Calculated properties

1. InGaZnO$_4$ quenched into the amorphous state at 3 K ps⁻¹, O atom (bonded to 1 In and 3 Zn; 2.95 Å from the defect) at an O vacancy holding two H (charge +2; as one H on metal and a hydroxyl; the missing O was bonded to 1 In, 1 Ga and 1 Zn; nearest metals In at 2.0 Å, Ga at 2.0 Å, Zn at 2.5 Å, Zn at 2.9 Å and Ga at 2.9 Å): r2SCAN meta-GGA (remark: not checked against measurements; a learned potential made the glass; without the cell's charged background, about 0.2 eV higher per unit of positive charge; with the core hole its sign may differ) initial-state O 1s binding-energy shift (relative to its element's mean in the defect-free film) 0.62 eV, initial-state O 1s binding-energy shift (relative to the same atom without the defect) 0.39 eV